Simulation summary

| formula | symmetry | system | functional | density of states within about 0.2 eV of the Fermi energy [states/eV per atom] |
|---|---|---|---|---|
| CuMg3Zn2 | Amm2, no. 38 | at the lattice parameters of AgMg3Zn2 | PBEsol | 0.272 |